When rhombohedral Ni5O8 (R-3m) (gap: HSE06, wavelength: 329, period: 90, width: 27, height: 135) is calculated with r²SCAN+U with the gap of HSE06, with independent particles, the film refractive index at 329 nm is 3.35 and the extinction coefficient k of the film at 329 nm is 1.97.